First-principles data

Formula  Symmetry  Case  Theory  Remark  Calculated widest gap near the Fermi level [eV]  Calculated gap between filled and empty levels [eV]
monoclinic In3Ga3PAs5  Cm, monoclinic  Zn substitutional on Ga (site 2 of 3), on 1 of 9 sublattice sites  hybrid DFT (HSE06)  -  0.724  0.000
tetragonal CaPdF4  I4/mcm, tetragonal  Sc substitutional on Ca, on 1 of 4 sublattice sites  vdW-DF-C09  doubtful: the moment doesn't fit the electron count, so bands are partly filled on this k-mesh  1.769  0.000